Calculated properties

Crystal  Space group  System  Functional  Remark  Result
Cs1 Fe1 Mo2 O8  P-3  neutral oxygen vacancy (4-fold site), 36-atom cell  DFT (PBEsol)  not the ground state; doubtful  total magnetization of the cell 13 μB
Ga$_2$SiSe  #122  -  HSE06 hybrid DFT  -  heat of formation -0.31 eV per atom
ordered Cd$_{0.5}$Hg$_{0.5}$Se$_{0.25}$Te$_{0.75}$  #6  -  PET-OMat-S (machine-learned potential)  -  arithmetic mean of the Voigt and Reuss shear moduli 13.06 GPa; Hill Young's modulus E$_H$ 34.91 GPa; Poisson's ratio from the Hill-averaged bulk and shear moduli 0.337
ordered W$_{1.5}$Mo$_{0.5}$CuAl$_5$  #123  neutral C$_{\mathrm{i}}$ center, 32-atom cell, from the pure elements  r2SCAN+D3(BJ)-ATM+SOC  -  E$_{form}$ 1.18 eV
Y$_5$AgIn$_4$ intermetallic  #123  (101) facet, 10.5 Å film  WC+SOC  -  average DOS within approximately ±0.2 eV of the Fermi level 1.000 states/eV per atom
magnesium silicide Mg$_2$Si  #189  Al$_{\mathrm{Si}}$ center (site 2 of 2), 1 in 18  optB88-vdW  doubtful: it includes the strain energy of another functional's geometry  substitution energy 0.55 eV
tetragonal MgTl2SiTe4  I-42m  -  WC  -  calculated largest gap near E$_F$ 0.404 eV; calculated occupied-unoccupied gap 0.404 eV
ScZrAl intermetallic  #107  -  DFT-LDA  -  average DOS within approximately ±0.2 eV of the Fermi level 0.803 states/eV per atom; average electron speed at the Fermi level 3.238 10⁵ m/s
TaZn$_3$ intermetallic  #123  Mn$_{\mathrm{Ta}}$ center, 1 in 8  r2SCAN meta-GGA  doubtful: it includes the strain energy of another functional's geometry  substitution energy 0.24 eV
Sc2VC2  C2/c  (110) surface, 9.1 Å film  r2SCAN meta-GGA  -  surface formation energy 2.36 J/m^2
ordered In$_{1.5}$Al$_{0.5}$O$_3$  #187  neutral Al$_{\mathrm{In}}$ center (5-fold site), 30-atom cell  DFT-LDA  -  calculated largest gap near E$_F$ 1.274 eV; calculated occupied-unoccupied gap 1.274 eV
lanthanum manganese gallium selenide La$_3$MnGaSe$_7$  #173  P$_{\mathrm{Se}}$ center (site 2 of 3), 1 in 28  DFT-LDA  not the ground state; doubtful: it includes the strain energy of another functional's geometry  substitution energy 1.97 eV